DFT results

We ran TM on orthorhombic In5P3S3 (#25) and found that its median of the optical transition energies is 4.551 eV. We ran DFT-PBEsol on FeSi-type osmium monosilicide (#198) and found that its median of the optical transition energies is 2.729 eV. When Rb2Tl4TaNbSe8 (P-42m) is calculated with RS-DDH, the median of the optical transition energies is 5.396 eV. We ran DFT-HSE06 on SrScAgTe3 (Cmcm) and found that its median of the optical transition energies is 4.483 eV.